Simulation summary

When gaseous Sb(OEt) (name: ethoxoantimony) is calculated with binary-encounter-Bethe (BEB) theory on Hartree-Fock orbitals with an ωB97M-V threshold (remark: not checked against measurements), the electron-impact total ionization cross section (TICS) at 8 eV is 0.0429 Å², the electron-impact total ionization cross section (TICS) at 10 eV is 0.582 Å², the electron-impact total ionization cross section (TICS) at 12 eV is 1.21 Å², the electron-impact total ionization cross section (TICS) at 15 eV is 2.45 Å², the electron-impact total ionization cross section (TICS) at 20 eV is 4.85 Å² and the electron-impact total ionization cross section (TICS) at 30 eV is 8.26 Å².
We ran HSE06 on an Al atom (bonded to 4 O at 1.74 to 1.79 Å; 4.3 Å into the amorphous Al2O3 from the interface) in a stack of Al2O3/As-terminated GaAs(001) (remark: one small model of the interface) and found that its Al IAO charge (ground state) is 1.33 e.
We ran r2SCAN+rVV10//rev-vdW-DF2 on CoI2 [#12] (remark: not checked against measurements; open d shells are described poorly without a U) and found that its formation energy (from solid Co and I₂ gas) is -0.47 eV atom⁻¹.
We ran HSE06 on an interstitial Co atom (Co_i) in wurtzite GaN [#186] (charge +1, spin 1, about C3v symmetry, nucleus: Ga with 4 N at 1.94 to 1.95 Å, 4.06 Å from the atom with the most spin, mean of 3 alike) and found that its ⁶⁹Ga quadrupole coupling constant is 7.15 MHz, its EFG asymmetry parameter η is 0.21, its Voronoi atomic spin population ρ is 0.009 electrons, its integrated s spin density inside the atomic PAW sphere is 0.005 electrons and its l = 1 component of the spin population in the atom's PAW sphere is 0.006 electrons.
When hydroxylated m-HfO2(001) (7.6 bridging OH nm⁻²) after exchange of 5.7 OH nm⁻² for Cl (cell area 1.05 nm²) is calculated with r2SCAN+rVV10, the shift of the vacuum level from the unmodified surface, relative to the potential deep in the slab is 1.44 eV.
When the gas-phase dissociation Sn(vinyl)⁺ → Sn + C2H3⁺ is calculated with ωB97M-V//ωB97X-D3(BJ) (remark: not checked against measurements; an atom's spin-orbit lowering may be too small), the D(0 K) is 4.41 eV.
When the reaction Ru(C2H5)Cp(CO)2* + H* → RuCp(CO)2* + C2H6* on Ru(10-15) is calculated with RPBE//rev-vdW-DF2 (remark: this method puts whole depositions too far uphill), the ΔE_rxn (species adsorbed separately) is -1.81 eV.
When WSi2 [#139] (C11b structure, [100] tension at a constant hydrostatic pressure of 4 GPa, other stress components relaxed, stress and strain relative to the hydrostatic state) is calculated with PBEsol (remark: past the first instability in r2SCAN), the tensile Cauchy stress σ at a strain of 14.2% is 38.0 GPa, the tensile Cauchy stress σ at a strain of 15% is 37.9 GPa, the tensile Cauchy stress σ at a strain of 15.6% is 37.1 GPa, the tensile Cauchy stress σ at a strain of 16.2% is 35.7 GPa and the tensile Cauchy stress σ at a strain of 17.5% is 32.8 GPa.
We ran RPBE ΔSCF on r2SCAN+rVV10 geometries on an As atom (bonded to 3 Cl) of gaseous arsenic trichloride (AsCl3) (free molecule) (remark: its lab check passed, but lacked some of these elements; its calibration, in a metal, may not carry over) and found that its E_B(As 3d5/2) (E_vac = 0, calibrated to one experimental line) is 51.24 eV.
We ran LC-ωPBE-D3(BJ)/SMD//B3LYP-D4 with no outer waters on the aqueous conversion of [Cd(C2H8N2)(H2O)4]²⁺ (octahedral, singlet, ligand bound by 2 amine N) to [Cd(C2H8N2)(H2O)2]²⁺ (tetrahedral, singlet, ligand bound by 2 amine N) (balanced by liquid water; ligand, in any protonation state: ethylenediamine) (remark: not checked against measurements) and found that its ΔG° at 25 °C is 13.0 kJ mol⁻¹.
We ran r2SCAN on an O atom (neighbours Ga at 1.83 Å (which has 4 O), Ga at 1.87 Å (4 O), Ga at 2.02 Å (6 O); 2.6 Å from the defect) at interstitial H (charge 0; as unbonded H; nearest metals Ga at 2.6 Å, Ga at 2.9 Å, Ga at 2.9 Å, Ga at 2.9 Å and Ga at 3.0 Å) in amorphous form of Ga2O3 (remark: a learned potential made the glass; the structure isn't a minimum in HSE06; this form is never the stable one in HSE06) and found that its local s spin magnetization inside the PAW sphere is 0.002 electrons and its p contribution to the atom's net spin in its projector augmented-wave (PAW) sphere is 0.032 electrons.
When SiH4 adsorbate on a clean NiSi(010) substrate, space group Pnma (No. 62, standard setting), b shortest (molecular adsorbate, areal density 0.89 nm⁻²) is calculated with RPBE (remark: the thin slab distorts; the surface is metastable, as it has a lower form; at best metastable, as a reacted form is lower in r2SCAN+rVV10), the d_min(Si_ads-Ni_surf) is 2.38 Å.
We ran ωB97M-V//r2SCAN+rVV10 on the reaction MoOCl4 → MoOCl3* + Cl* on Al2O3 (amorphous, 7.2 surface F per nm²) (supercell area of 1.11 nm²) (remark: r2SCAN+rVV10 missed its lab check on barriers; includes a rearrangement of the surface; one patch of a glass that a learned potential made; the slab has a lower form) and found that its activation energy E_a referenced to the adsorbed state is 0.53 eV.
When the reaction [C2F3O2]* + Mo(CO)6 → [C2F3O2]Mo(CO)5* + CO at a full inhibitor layer of CF3COOH (bound by CF3COOH + NH2* → C2O2F3* + NH3; 3.4 per nm²), less one molecule per cell, on amorphous Si3N4 with 4.3 NH2 and 4.3 NH per nm² (1.16 nm² cell, gas at 10 Pa) is calculated with transition-state theory on rev-vdW-DF2//r2SCAN+rVV10 (remark: not checked against measurements; its edge-sharing tetrahedra may be unusually reactive; one patch of a glass that a learned potential made; the slab has a lower form; with estimated vibrations), the log10 of the site-normalized net reaction rate in s⁻¹ at 150 °C, with competing channels neglected is -12.1, the log10 of the site-normalized net reaction rate in s⁻¹ at 250 °C, with competing channels neglected is -9.8 and the log10 of the site-normalized net reaction rate in s⁻¹ at 350 °C, with competing channels neglected is -8.1.
We ran RPBE//rev-vdW-DF2 on the surface reaction C5H5* + O* → cyclo[CCHCHCHCH]* + OH* over W(110) (remark: not checked against measurements) and found that its ΔE_rxn (species adsorbed separately) is 1.02 eV.
We ran ωB97M-V/SMD//B3LYP-D4 with no outer waters and a literature proton hydration energy on the aqueous half-reaction [Co(C2H3O2)(H2O)5]²⁺ + e⁻ ⇌ [Co(C2H3O2)(H2O)5]⁺ (ligand, in any protonation state: acetate) (remark: this method missed its lab check; the method's mean absolute error on like measurements is 0.49 V) and found that its standard half-cell reduction potential versus SHE is 2.32 V.
When the Σ5 (001) twist grain boundary in L12 Al3Sc is calculated with RPBE (remark: not checked against measurements), the grain boundary energy is 0.738 J/m2.
We ran PBEsol on an isolated Ru adatom on Pt(111) (unreacted with the surface) (remark: the same calculation in r2SCAN+rVV10 missed its lab check) and found that its binding energy relative to the free atom (positive = bound) is 5.27 eV.
When the gas-phase reaction Al(OiPr)3 → Al(OiPr)2 + OiPr is calculated with ωB97M-V//PBE0-D3(BJ) (remark: not checked against measurements), the BDE at 298 K is 494.5 kJ mol⁻¹, the reaction free energy at 298 K and 1 bar is 431 kJ mol⁻¹, the reaction free energy at 500 K and 1 bar is 385 kJ mol⁻¹ and the reaction free energy at 700 K and 1 bar is 339 kJ mol⁻¹.
When an H atom (neighbours Zn at 1.56 Å (which has 3 O), Zn at 1.74 Å (3 O); nearest O at 2.72 and 2.85 Å) at an O vacancy holding one H (charge -1; as H on metal; the missing O was bonded to 4 Zn; nearest metals Zn at 1.7 Å, Zn at 2.1 Å, Zn at 2.2 Å, Zn at 2.7 Å and Ga at 3.1 Å) in amorphous Ga-Zn-O with Ga:Zn = 1:5 is calculated with LAK on r2SCAN geometries (remark: such values missed their lab check, which had only other elements; a learned potential made the glass; it may ionize in a larger cell; metals trap two of the electrons, and in HSE06 such forms are almost never as stable as charge +1), the ²H quadrupole coupling C_Q (eQV_zz/h) is 0.073 MHz and the EFG asymmetry parameter η is 0.39.
When an N atom (in C4H13NSi2; bonded to H and 2 Si, and to Ir of the surface) of reacted SiMe3(NHSiMe3) (split into C4H13NSi2 (on Ir) and 2 × CH3 (on Ir)) on clean Ir(111) surface (areal coverage of 0.98 per square nanometer) is calculated with PBEsol ΔSCF on r2SCAN+rVV10 geometries (remark: not checked against measurements; other products may be lower), the core-level N 1s binding-energy shift (relative to N bonded to H and 2 Si in gaseous SiMe3(NHSiMe3), after adding the adsorbate-free surface's work function) is 0.60 eV.
When a free-standing (0001) film of 4 cation layers cut from hexagonal (P-3m1) La2O3 (Miller indices referred to a 3.9 × 3.9 × 6.1 Å cell, 2×2 surface cell, 3 H2O adsorbed per 53 Å² cell on each surface) is calculated with r2SCAN+rVV10 (remark: not checked against measurements; the film left that phase as it relaxed, and what it became depends on the search; the phase may yet survive in DFT), the eff. coordination no., cation layer 1 from the surface, avg. of both faces is 6.3 and the eff. coordination no., cation layer 2 from the surface, avg. of both faces is 6.3.
When a free-standing 0.62 nm thick (111) film of Cu [#225] (3 atomic layers thick, top surface covered by an ordered nitrogen overlayer at 9 atoms nm⁻²) is calculated with RPBE on rescaled r2SCAN geometries, the electronic density of states D(E_F) per atom of the conducting material is 0.492 states/(eV atom).
We ran PBEsol on a 4-atom Sn cluster on clean beta-phase Mo2N(001) (most stable three-dimensional or standing geometry) and found that its shortest intracluster Sn–Sn distance is 2.82 Å, its closest contact with a surface N atom is 2.34 Å, its Bader charge transfer from the cluster to the support (positive when the cluster loses electrons) is -0.07 e, its cluster-projected net spin moment, Hirshfeld scheme is 0.0 μB and its metal–support adhesion energy of the whole cluster, with the free cluster held in its adsorbed shape (positive if bound) is 8.71 eV.